Crystal  Symmetry  Case  Functional  Remark  Energy of substitution [eV]
rhombohedral indium aluminum antimonide InAlSb2  R3m, no. 160  tin incorporated on the antimony sublattice (next to 3 Al and 1 In), substituted fraction x = 1/14  PBE+D3  doubtful: it includes the strain energy of another functional's geometry  0.86
β-HGaO2  -  tin incorporated on the gallium sublattice, substituted fraction x = 1/8  r2SCAN meta-GGA  -  3.08
Li16Nb2N8O  R-3  Na substituting for Li (next to 5 Li and 4 N), 1 in 16  DFT (PBEsol)  doubtful: it includes the strain energy of another functional's geometry  1.41
Zr6CN3  R3  B substituting for N (site 1 of 3), 1 in 9  DFT (PBE)  -  2.73
monoclinic zirconium tin selenide ZrSnSe4  P2/m, no. 10  niobium incorporated on the tin sublattice, substituted fraction x = 1/4  PBE+D3(BJ)  -  -1.47
hexagonal zinc tin oxide Zn2Sn3O8  P6_3mc, no. 186  indium incorporated on the zinc sublattice (6-fold site), substituted fraction x = 1/4  DFT (PBEsol)  -  0.02
hexagonal WMoS2Te2  P-6m2, no. 187  chromium incorporated on the molybdenum sublattice, at a (0001) biaxial strain of -1.6% (ordered structure's axes), site fraction 1/4  rVV10  -  0.91
MgSn2SSe2  P-3m1  Cl substituting for S, 1 in 4  DFT-LDA  doubtful: it includes the strain energy of another functional's geometry  0.19
rhombohedral sodium lithium niobium oxide NaLiNb2O6  R3, no. 146  barium incorporated on the sodium sublattice, substituted fraction x = 1/4  PET-OMat-S (machine-learned potential)  -  -1.18
monoclinic GeSi9  Cm, no. 8  gallium incorporated on the silicon sublattice (site 6 of 9), substituted fraction x = 1/27  DFT (PBE)  -  0.63
tetragonal indium aluminum nitride InAlN2  I-42d, no. 122  lead incorporated on the indium sublattice, substituted fraction x = 1/8  DFT-LDA  doubtful: it includes the strain energy of another functional's geometry  2.27
β-Li3PO4  -  tin incorporated on the phosphorus sublattice, substituted fraction x = 1/4  WC  doubtful: it includes the strain energy of another functional's geometry  7.09
trigonal molybdenum phosphide MoP  P3m1, no. 156  tellurium incorporated on the phosphorus sublattice, -0.8% (0001) epitaxial strain, dopant fraction 1/18  DFT (PBEsol)  doubtful: it includes the strain energy of another functional's geometry  3.54
trigonal gallium aluminum nitride Ga2AlN3  P3m1, no. 156  sulfur incorporated on the nitrogen sublattice (next to 3 Al and 1 Ga), substituted fraction x = 1/12  vdW-DF-cx  doubtful: it includes the strain energy of another functional's geometry  2.89
trigonal SnPtS2Se2  P3m1, no. 156  tellurium incorporated on the sulfur sublattice (next to 3 Pt), substituted fraction x = 1/8  PBE+D3(BJ)  -  0.13
cubic chromium cobalt silicide CrCo2Si  Fm-3m, no. 225  niobium incorporated on the chromium sublattice, substituted fraction x = 1/8  DFT-LDA  doubtful: it includes the strain energy of another functional's geometry  -0.05
monoclinic tantalum niobium phosphide TaNb3P4  C2, no. 5  oxygen incorporated on the phosphorus sublattice (site 3 of 3), substituted fraction x = 1/16  DFT (PBEsol)  -  -0.15
Mg2SnZn3S3Se3  P31m  As substituting for Se, 1 in 9  PBE+D3(BJ)  doubtful: it includes the strain energy of another functional's geometry  1.41
tetragonal intermetallic PdGa5  I4/mcm, no. 140  silicon incorporated on the gallium sublattice (2-fold site), substituted fraction x = 1/20  PET-MAD-S 1.6 (machine-learned potential)  -  0.66
In2GaAlSb4  P1  Hg substituting for Ga, 1 in 4  PET-MAD-S 1.6+D3(BJ) (machine-learned potential)  -  0.78
orthorhombic Si2CGe  Pmm2, no. 25  boron incorporated on the silicon sublattice (next to 2 Ge and 2 Si), substituted fraction x = 1/16  PET-OMat-S (machine-learned potential)  -  -0.63
trigonal Ti2Sn2S7Se  P3m1, no. 156  bismuth incorporated on the tin sublattice (site 2 of 2), substituted fraction x = 1/6  PBE+D3(BJ)  -  1.46
trigonal Ga2AlPAs2  P3m1, no. 156  selenium incorporated on the arsenic sublattice (next to 4 Ga), substituted fraction x = 1/8  r2SCAN meta-GGA  doubtful  0.63
trigonal palladium nickel silicide PdNiSi  P31m, no. 157  tin incorporated on the silicon sublattice (next to 3 Ni and 6 Pd), substituted fraction x = 1/9  DFT (PBE)  doubtful: it includes the strain energy of another functional's geometry  1.33